{"compound": "Bi3Sb", "space_group": "Pm", "method": "LDA", "lowest zone-center optical phonon frequency (negative if imaginary) [cm^-1]": 26.08}
{"compound": "VTaN₂", "space_group": "Pmm2", "system": "-3% uniaxial strain along [100], other dimensions held", "method": "PBE", "lowest zone-center optical phonon frequency (negative if imaginary) [cm^-1]": 237.9}
{"compound": "AlInP₂", "space_group": "P4̄m2", "system": "+1.6% biaxial strain in the (001) plane", "method": "GFN1-xTB (tight binding)", "lowest zone-center optical phonon frequency (negative if imaginary) [cm^-1]": 71.13}
{"compound": "rock-salt BaS", "system": "+2% uniaxial strain along [110], other dimensions held", "method": "AM05", "lowest zone-center optical phonon frequency (negative if imaginary) [cm^-1]": 137.4}
{"compound": "GaInN₂", "space_group": "P4̄m2", "system": "-1% biaxial strain in the (001) plane", "method": "GFN1-xTB (tight binding)", "lowest zone-center optical phonon frequency (negative if imaginary) [cm^-1]": 102.8}
{"compound": "FeLa₂BaO₆", "space_group": "R3̄", "method": "PET-OMat-S (machine-learned potential)", "lowest zone-center optical phonon frequency (negative if imaginary) [cm^-1]": 40.01}
{"compound": "α-MoTe₂", "method": "LDA", "lowest zone-center optical phonon frequency (negative if imaginary) [cm^-1]": 28.45}
{"compound": "PbZnSc₂", "space_group": "P4/mmm", "system": "+4.5% uniaxial strain along [100]", "method": "PBEsol", "lowest zone-center optical phonon frequency (negative if imaginary) [cm^-1]": 88.95}
{"compound": "SnGe₂SeTe₂", "space_group": "P3m1", "method": "MACE-MPA-0 (machine-learned potential)", "lowest zone-center optical phonon frequency (negative if imaginary) [cm^-1]": 47.66}
{"compound": "CdPb₃SeTe₃", "space_group": "Amm2", "method": "GFN1-xTB (tight binding)", "lowest zone-center optical phonon frequency (negative if imaginary) [cm^-1]": 26.32}
{"compound": "hexagonal La₂O₃", "system": "-1.5% biaxial strain in the (0001) plane", "method": "PBEsol", "lowest zone-center optical phonon frequency (negative if imaginary) [cm^-1]": 103.8, "orientationally averaged electronic relative permittivity ε_r,∞": 4.858, "mean long-wavelength refractive index": 2.204, "extraordinary minus ordinary refractive index": -0.032, "lab value": "unstrained La2O3 (P-3m1): electronic permittivity = 4 (from refractive index squared), refractive index = 1.89 (at 2000 nm)"}
{"compound": "SiSn", "space_group": "R3̄m", "method": "SevenNet-0 (machine-learned potential)", "lowest zone-center optical phonon frequency (negative if imaginary) [cm^-1]": 62.97}
{"compound": "Zn3HgTe4", "space_group": "P63mc", "method": "Stillinger-Weber (force field)", "lowest zone-center optical phonon frequency (negative if imaginary) [cm^-1]": 46.41}
{"compound": "Fe₄KCsAs₄", "space_group": "Cmmm", "method": "MACE-MPA-0 (machine-learned potential)", "lowest zone-center optical phonon frequency (negative if imaginary) [cm^-1]": 63.32}
{"compound": "Pb₂CaSrO₆", "space_group": "Imm2", "method": "SevenNet-l3i5 (machine-learned potential)", "lowest zone-center optical phonon frequency (negative if imaginary) [cm^-1]": -89.72}
{"compound": "hexagonal LaCl₃", "space_group": "P6₃/m", "system": "+2.4% biaxial strain in the (0001) plane", "method": "PBE", "lowest zone-center optical phonon frequency (negative if imaginary) [cm^-1]": 76.26, "orientationally averaged electronic relative permittivity ε_r,∞": 3.654, "mean long-wavelength refractive index": 1.911, "extraordinary minus ordinary refractive index": 0.107, "lab value": "unstrained LaCl3 (hexagonal, P63/m): electronic permittivity = 3.71 (single crystal, in the basal plane, IR reststrahlen reflection fit), refractive index = 1.9"}
{"compound": "Sn₃ZrS₈", "space_group": "R3̄m", "system": "+1.6% uniaxial strain along [0001]", "method": "PBE", "lowest zone-center optical phonon frequency (negative if imaginary) [cm^-1]": -31.75}
{"compound": "Na₂ClI", "space_group": "R3̄m", "method": "MACE-MPA-0 (machine-learned potential)", "lowest zone-center optical phonon frequency (negative if imaginary) [cm^-1]": 64.46}
{"compound": "Cd₈STe₇", "space_group": "Pmmm", "method": "PET-OMAD-S (machine-learned potential)", "lowest zone-center optical phonon frequency (negative if imaginary) [cm^-1]": -31.04}
{"compound": "NaAgB2Se4", "space_group": "I422", "method": "PET-OMAD-S (machine-learned potential)", "lowest zone-center optical phonon frequency (negative if imaginary) [cm^-1]": -42.92}
{"compound": "CuAuHf₂Si₄", "space_group": "P4̄m2", "method": "PET-MAD-S 1.6 (machine-learned potential)", "lowest zone-center optical phonon frequency (negative if imaginary) [cm^-1]": 86.60}
{"compound": "In₁₀CdCa", "space_group": "P6/mmm", "method": "PET-OMAD-S (machine-learned potential)", "lowest zone-center optical phonon frequency (negative if imaginary) [cm^-1]": -45.78}
{"compound": "AgNa₃O", "space_group": "Pm3̄m", "system": "-2.4% biaxial strain in the (001) plane, other dimensions held", "method": "LDA", "lowest zone-center optical phonon frequency (negative if imaginary) [cm^-1]": 94.93}
{"compound": "GaAlAsSb", "space_group": "P3m1", "system": "+1.6% biaxial strain in the (0001) plane", "method": "r²SCAN", "lowest zone-center optical phonon frequency (negative if imaginary) [cm^-1]": 56.62}
{"compound": "alpha-PbF₂", "space_group": "Pnma", "method": "r²SCAN", "lowest zone-center optical phonon frequency (negative if imaginary) [cm^-1]": 23.59, "orientationally averaged electronic relative permittivity ε_r,∞": 3.434, "mean long-wavelength refractive index": 1.853, "lab value": "refractive index = 1.847 (at 589 nm, cation coordination 9, mean if anisotropic); PbF2 (phase not stated): electronic permittivity = 3.08"}
{"compound": "Al₂PAs", "space_group": "P3m1", "system": "+3.6% biaxial strain in the (0001) plane, other dimensions held", "method": "PBE", "lowest zone-center optical phonon frequency (negative if imaginary) [cm^-1]": 92.00, "orientationally averaged electronic relative permittivity ε_r,∞": 9.112}
{"compound": "CrZr₄C₂N₃", "space_group": "I4/mmm", "method": "SevenNet-0 (machine-learned potential)", "lowest zone-center optical phonon frequency (negative if imaginary) [cm^-1]": -235.5}
{"compound": "Ge₃Si", "space_group": "P3m1", "method": "GFN1-xTB (tight binding)", "lowest zone-center optical phonon frequency (negative if imaginary) [cm^-1]": 54.46}
{"compound": "Ga₇N₄As₃", "space_group": "R3m", "method": "PET-OMAD-S (machine-learned potential)", "lowest zone-center optical phonon frequency (negative if imaginary) [cm^-1]": 39.29}
{"compound": "LiOH", "space_group": "P4/nmm", "system": "-2.4% uniaxial strain along [110]", "method": "PBE+D3(BJ)", "lowest zone-center optical phonon frequency (negative if imaginary) [cm^-1]": 276.8, "orientationally averaged electronic relative permittivity ε_r,∞": 2.376, "mean long-wavelength refractive index": 1.542, "lab value": "unstrained LiOH (P4/nmm): refractive index = 1.464"}
{"compound": "Ge₂CO₂", "system": "two-dimensional (2D) nanosheet, -3% biaxial strain in its plane", "method": "PBEsol", "lowest zone-center optical phonon frequency (negative if imaginary) [cm^-1]": 158.0}
{"compound": "Cd2SeTe", "space_group": "R3m", "system": "-3% biaxial strain in the (0001) plane", "method": "PET-OMat-S (machine-learned potential)", "lowest zone-center optical phonon frequency (negative if imaginary) [cm^-1]": 29.16}